DFT results

At the DFT (r2SCAN) level, the (001) Bi3AsSe3 surface [P2_1/m] shows an ionization potential of 5.2 eV.
According to DFT (r2SCAN), the (110) Ge2N3H surface [Cmc2_1] has an ionization potential of 6.5 eV.
According to DFT (r2SCAN), the (100) AgSbS surface [Pnma] has an ionization potential of 4.8 eV.
At the DFT (r2SCAN) level, the (010) Rb2LiVO4 surface [Cmc2_1] shows an ionization potential of 4.4 eV.